Simulation summary

amorphous InGaZnO4 with a low mass density of 4.75 g cm⁻³, O atom (neighbours Ga at 1.96 Å (which has 4 O), Ga at 1.97 Å (4 O), Zn at 2.07 Å (3 O), Zn at 2.07 Å (4 O); 1.94 Å from the defect) at an O vacancy holding one H (charge +1; as H on metal; the missing O was bonded to 1 In, 1 Ga and 1 Zn; nearest metals Zn at 1.8 Å, Ga at 2.2 Å, In at 2.2 Å, Ga at 3.2 Å and Zn at 3.7 Å) by LAK on r²SCAN geometries (remark: such values missed their lab check; a learned potential made the glass) => ¹⁷O quadrupolar coupling constant C_Q -1.98 MHz, quadrupolar asymmetry parameter η_Q 0.59